Simulation summary

DFT (r2SCAN) gives SrAl2O4 (R-3m) an incompressibility of 81 GPa.

r2SCAN+U predicts that CaTiMo(AsO4)3 (R3c) has an incompressibility of 111 GPa.

r2SCAN+rVV10 predicts that ZnInGaO4 (R3m) has an incompressibility of 185 GPa.

DFT (r2SCAN) predicts that Mg4PdGa3 (Pmm2) has an incompressibility of 61 GPa.

DFT (r2SCAN) predicts that FeNiAs4 (P2_1/c) has an incompressibility of 121 GPa.

DFT (r2SCAN) gives Sm2Mo2C3 (P2_1/c) an incompressibility of 158 GPa.

DFT (r2SCAN) gives ThIrP (I4_1md) an incompressibility of 175 GPa.

r2SCAN+rVV10 gives ordered Hg0.2Cd0.8S (R3m) an incompressibility of 63 GPa.

DFT (r2SCAN) gives BaIrIn4 (Pmma) an incompressibility of 55 GPa.

DFT (r2SCAN) gives ScZr5N4 (C2/m) an incompressibility of 179 GPa.

r2SCAN+rVV10 gives La3AlO (Pm-3m) an incompressibility of 73 GPa.

r2SCAN+rVV10 predicts that AlZr3N2 (P6_3/mmc) has an incompressibility of 173 GPa.

DFT (r2SCAN) predicts that Er6MnBi2 (P-62m) has an incompressibility of 58 GPa.

DFT (r2SCAN) gives FeGaAl (P4/nmm) an incompressibility of 122 GPa.

r2SCAN+U gives Rb2LiFeF6 (Fm-3m) an incompressibility of 50 GPa.

DFT (r2SCAN) predicts that Os2BeGa (Fm-3m) (without spin polarization) has an incompressibility of 267 GPa.

DFT (r2SCAN) gives La2B4O9 (P-1) an incompressibility of 142 GPa.

DFT (r2SCAN) predicts that MnOs (Pmma) has an incompressibility of 209 GPa.

DFT (r2SCAN) gives Fe3Ir5 (Cmmm) an incompressibility of 276 GPa.

r2SCAN+rVV10 predicts that Sr4Se3 (R-3m) has an incompressibility of 35 GPa.

DFT (r2SCAN) gives Sc16MgAl47 (I4/mmm) an incompressibility of 93 GPa.

DFT (r2SCAN) gives CeCo2Ge2 (I4/mmm) an incompressibility of 111 GPa.

DFT (r2SCAN) predicts that NiFeV4O12 (C2/m) has an incompressibility of 61 GPa.

DFT (r2SCAN) predicts that PtCuGe24Si32P6 (P1) has an incompressibility of 86 GPa.

DFT (r2SCAN) predicts that BaSrZnWO6 (F-43m) has an incompressibility of 148 GPa.

r2SCAN+rVV10 predicts that NiIr3B3 (R-3) has an incompressibility of 265 GPa.

DFT (r2SCAN) predicts that Nb21S8 (I4/m) has an incompressibility of 192 GPa.

DFT (r2SCAN) predicts that NaNi2Al (P6_3/mmc) has an incompressibility of 47 GPa.

DFT (r2SCAN) predicts that La3Ni3Ga (Cmcm) has an incompressibility of 71 GPa.

DFT (r2SCAN) predicts that BaGe(AsO4)2 (C2/m) has an incompressibility of 69 GPa.

DFT (r2SCAN) gives Ru2VIn (P4/mmm) an incompressibility of 217 GPa.

DFT (r2SCAN) gives GaHf4N3 (P6_3/mmc) an incompressibility of 210 GPa.